First-principles data

Compound; Symmetry; Case; Functional; Remark; Result
scandium zirconium germanide ScZr₃Ge₂; No. 115; -; DFT-PBEsol; without LO-TO splitting; highest Γ-point phonon frequency 260 cm^-1
Cu₂BrI; No. 101; -; PBEsol+D3(BJ); -; formation energy per atom -0.19 eV per atom
BaCN₂; No. 166; -1% biaxial strain in the (0001) plane; SCAN+rVV10; -; cell volume per atom 19.9 Å³ per atom
Pb₈SSe₃Te₄; No. 166; -; GAM; -; hole effective mass m_h* harmonically averaged over directions 0.177 m₀
scandium niobium oxide Sc₂Nb₂O₇; No. 12; -; PET-OMat-S (machine-learned potential); -; "polycrystalline shear modulus in the Voigt-Reuss-Hill approximation 47.70 GPa; Young's modulus E in the Hill approximation 127.0 GPa; Γ-point frequency of the computational cell's topmost phonon branch 741.2 cm^-1; VRH Poisson's ratio 0.331; aggregate compressional wave velocity V_P 6.771 km/s; polycrystalline transverse sound velocity 3.403 km/s"
yttrium nickel germanide YNiGe; No. 129; -; DFT-HSE06; -; calculated bandgap energy 0.00 eV
Rb3SeO4F; P-43m; -; DFT-HSE06; -; calculated minimum direct band gap 5.979 eV
BiSbO₄; No. 88; -; N12; doubtful: it includes the strain energy of another functional's geometry; formation energy per atom -1.35 eV per atom